## Sn3Si2Ge (No. 8)
HISS results
SnGe–SnSi mixing energy (Imm2 endmembers as reference): 11.24 meV atom⁻¹